First-principles data

Crystal, Symmetry, Theory, Result
O6Rh3Tl, "P-1, #2", r2SCAN meta-GGA, mass density 7.62 g/cm3; decomposition energy (negative if stable) -3 meV atom⁻¹; cohesive energy Ec 4.48 eV per atom; total DOS at the Fermi energy 0.22 per eV per atom
MgN5PSnZn2, "P2_1, #4", r²SCAN+rVV10, mass density 5.35 g/cm3; decomposition energy (negative if stable) 14 meV atom⁻¹; cohesive energy Ec 4.20 eV per atom
Ca6Cu22Mg, "R3m, #160", r2SCAN meta-GGA, mass density 6.09 g/cm3; decomposition energy (negative if stable) 42 meV atom⁻¹; cohesive energy Ec 3.52 eV per atom; total DOS at the Fermi energy 0.35 per eV per atom
AgAsBa2, "Fm-3m, #225", r²SCAN+rVV10, mass density 6.00 g/cm3; cohesive energy Ec 3.54 eV per atom
Ba5In4Se3, "I4/mmm, #139", r2SCAN meta-GGA, mass density 5.35 g/cm3; decomposition energy (negative if stable) 52 meV atom⁻¹; cohesive energy Ec 3.75 eV per atom; total DOS at the Fermi energy 0.20 per eV per atom
GeNi8Rh4Sb8Te7, "P3m1, #156", r2SCAN meta-GGA, mass density 8.05 g/cm3; decomposition energy (negative if stable) 83 meV atom⁻¹; cohesive energy Ec 3.83 eV per atom; total DOS at the Fermi energy 0.38 per eV per atom
Ge10O17, "P1, #1", r2SCAN meta-GGA, mass density 5.51 g/cm3; cohesive energy Ec 4.86 eV per atom
C3Ta2Zr, "P6_3/mmc, #194", r2SCAN meta-GGA, mass density 11.38 g/cm3; decomposition energy (negative if stable) 77 meV atom⁻¹; cohesive energy Ec 8.16 eV per atom; total DOS at the Fermi energy 0.24 per eV per atom
Ba2Cl2PRb, "P6_3/mmc, #194", r²SCAN+rVV10, mass density 3.64 g/cm3; decomposition energy (negative if stable) 13 meV atom⁻¹; cohesive energy Ec 3.99 eV per atom
Sr2MnSbO6, I4/m, r²SCAN+U, mass density 5.95 g/cm3; decomposition energy (negative if stable) -23 meV atom⁻¹
Ge3MnMoNbZr3, "Immm, #71", r2SCAN meta-GGA, mass density 7.58 g/cm3; decomposition energy (negative if stable) 32 meV atom⁻¹; total DOS at the Fermi energy 0.38 per eV per atom
GaHgO2, "C2/m, #12", r2SCAN meta-GGA, mass density 8.85 g/cm3; decomposition energy (negative if stable) 38 meV atom⁻¹; cohesive energy Ec 3.61 eV per atom